{"formula": "half-Heusler ZrRhSb", "case": "p-type conduction", "xc": "r²SCAN with spin–orbit coupling", "remark": "The undoped crystal's own electrons and holes change the coefficient by 10 μV/K or more up to 10¹⁸ per cm³ at 900 K, and the second set's often at heavier doping and lower temperature too. Those values hang on the gap, and on giving electrons and holes the same relaxation time. HSE06 gives these bands a gap of 1.49 eV", "maximum power factor per unit relaxation time (PF/τ) at 300 K [×10¹⁰ W/(m K² s)]": 11, "maximum power factor per unit relaxation time (PF/τ) at 600 K [×10¹⁰ W/(m K² s)]": 40, "maximum power factor per unit relaxation time (PF/τ) at 900 K [×10¹⁰ W/(m K² s)]": 81}
{"formula": "zinc-blende MnS", "xc": "r2SCAN", "rms vibrational amplitude of manganese along a single axis at T = 0 K [Å]": 0.052, "rms vibrational amplitude of sulfur along a single axis at T = 0 K [Å]": 0.055}
{"formula": "Y2Cl3", "sg": "C2/m", "case": "p-type conduction", "xc": "r²SCAN with spin–orbit coupling", "remark": "The undoped crystal's own electrons and holes change the coefficient by 10 μV/K or more up to 10¹⁸ per cm³ at 600 K and up to 10²⁰ at 900 K, and the second set's often at heavier doping and lower temperature too. Those values, of which some even have their sign reversed, hang on the gap, and on giving electrons and holes the same relaxation time. r2SCAN usually makes a gap too narrow. HSE06 gives these bands a gap of 1.22 eV", "absolute Seebeck coefficient S(T = 600 K) at doping level N = 1e+18 cm⁻³ [μV K⁻¹]": 564, "absolute Seebeck coefficient S(T = 600 K) at doping level N = 1e+19 cm⁻³ [μV K⁻¹]": 548, "absolute Seebeck coefficient S(T = 600 K) at doping level N = 1e+20 cm⁻³ [μV K⁻¹]": 352, "absolute Seebeck coefficient S(T = 600 K) at doping level N = 1e+21 cm⁻³ [μV K⁻¹]": 148}
{"formula": "fergusonite-type EuTaO4", "xc": "r2SCAN", "highest lattice vibrational frequency [1/cm]": 820, "highest longitudinal-optic mode frequency at the Brillouin zone centre [1/cm]": 820, "average phonon frequency [1/cm]": 349, "Debye temperature ΘD based on the mean phonon frequency ⟨ω⟩ [K]": 670, "widest phononic band gap [1/cm]": 0, "phonon zero-point energy EZP [meV atom⁻¹]": 65.0}